First-principles data

Crystal; Space group; Functional; Remark; Heat of formation [eV/atom]
orthorhombic AgCu3Ru2; Amm2; GGA-PBEsol; -; 0.46
tetragonal Al3Au4; I4/mmm; SevenNet-0 (machine-learned potential); -; -0.34
orthorhombic Bi2N2OSTh4; C222; MACE-MPA-0 (machine-learned potential); -; -1.69
hexagonal Al3Ca3Ge2Pd; P-62m; DFT-LDA; -; -0.73
LaRh6Sn4; P-6m2; r2SCAN-L; doubtful: it includes the strain energy of another functional's geometry; -0.55
tetragonal Al2As2InSb; I-4m2; DFT-LDA; doubtful: it includes the strain energy of another functional's geometry; -0.28
Co6Zn2CdSi3; Cmmm; r2SCAN+rVV10; -; -0.20
monoclinic AlGa3In2P4Sb2; Cm; SOGGA; -; -0.15